Within r2SCAN, polar orthorhombic (Pca21) ZrO2 with Ge on 3.12% of the cation sites and Ti on 3.12% of the cation sites (σ = 0, Zr30GeTiO64 SQS (one configuration), homogeneous P reversal through P4_2/nmc) (remark: the same calculation in r2SCAN+rVV10 missed its lab check; real films switch at far lower fields) is found to have an intrinsic coercive field from the path's steepest slope (forward) of 7.4 MV/cm and an intrinsic coercive field from the path's steepest slope (backward) of 7.4 MV/cm.
polar orthorhombic (Pca21) HfO2 with Ca on 3.12% of the cation sites and Nb on 6.25% of the cation sites (stress-free, one quasi-random Hf29Nb2CaO64 cell, uniform polarization reversal through the tetragonal structure) was studied in r2SCAN (remark: the same calculation in r2SCAN+rVV10 missed its lab check; real films switch at far lower fields), where its intrinsic coercive field from the path's steepest slope (forward) equals 15.4 MV/cm and its intrinsic coercive field from the path's steepest slope (backward) equals 15.2 MV/cm.
polar orthorhombic (Pca21) Hf0.5Zr0.5O2 with Mg on 6.25% of the cation sites and Ta on 12.5% of the cation sites (σ = 0, Hf13Zr13Ta4Mg2O64 SQS (one configuration), homogeneous P reversal through P4_2/nmc) was studied in r2SCAN (remark: the same calculation in r2SCAN+rVV10 missed its lab check; the tetragonal structure is distorted; real films switch at far lower fields), where its intrinsic coercive field from the path's steepest slope (forward) equals 10.1 MV/cm and its intrinsic coercive field from the path's steepest slope (backward) equals 11.7 MV/cm.
Within LDA, polar orthorhombic (Pca21) Hf0.5Zr0.5O2 with La on 6.25% of the cation sites and Ta on 6.25% of the cation sites (+2% biaxially strained (001) film, disorder represented by a single Hf14Zr14La2Ta2O64 SQS, concerted polarization flip via Pbcm as the oxygens pass between cations from one side of their plane to the other) (remark: the same calculation in r2SCAN+rVV10 missed its lab check; real films switch at far lower fields) is found to have an intrinsic coercive field from the path's steepest slope (forward) of 15.1 MV/cm and an intrinsic coercive field from the path's steepest slope (backward) of 15.2 MV/cm.
Within r2SCAN, strontium-doped Hf0.5Zr0.5O2 in the polar Pca2_1 phase, Sr on 3.12% of cation sites with compensating V_O on 1.56% of O sites (-2% biaxially strained (001) film, disorder represented by a single Zr16Hf15SrO63 SQS, concerted polarization flip via Pbcm as the oxygens pass between cations from one side of their plane to the other) (remark: the same calculation in r2SCAN+rVV10 missed its lab check; real films switch at far lower fields) is found to have an intrinsic coercive field from the path's steepest slope (forward) of 18.8 MV/cm and an intrinsic coercive field from the path's steepest slope (backward) of 20.1 MV/cm.
Within r2SCAN, polar orthorhombic (Pca21) Hf0.5Zr0.5O2 with Ba on 6.25% of the cation sites and W on 6.25% of the cation sites (unstressed, a single quasi-random Hf14Zr14Ba2W2O64 supercell, uniform P reversal in which polar and spacer layers trade places) (remark: the same calculation in r2SCAN+rVV10 missed its lab check; real films switch at far lower fields) is found to have an intrinsic coercive field from the path's steepest slope (forward) of 4.5 MV/cm and an intrinsic coercive field from the path's steepest slope (backward) of 6.7 MV/cm.
Mg-Si co-doped wurtzite Al0.75Sc0.25N with 8.33% Mg and 8.33% Si on the cation sites (zero stress, single Al28Sc12Si4Mg4N48 SQS, homogeneous polarization switching via the nonpolar h-BN-like phase) was studied in PBEsol (remark: the same calculation in r2SCAN+rVV10 missed its lab check; real films switch at far lower fields), where its intrinsic coercive field from the path's steepest slope (forward) equals 13.2 MV/cm and its intrinsic coercive field from the path's steepest slope (backward) equals 13.1 MV/cm.
Zn-Si co-doped wurtzite Al0.67Sc0.33N with 2.08% Zn and 2.08% Si on the cation sites (zero stress, single Al30Sc16SiZnN48 SQS, homogeneous polarization switching via the nonpolar h-BN-like phase) was studied in PBEsol (remark: the same calculation in r2SCAN+rVV10 missed its lab check; real films switch at far lower fields), where its intrinsic coercive field from the path's steepest slope (forward) equals 9.1 MV/cm and its intrinsic coercive field from the path's steepest slope (backward) equals 8.5 MV/cm.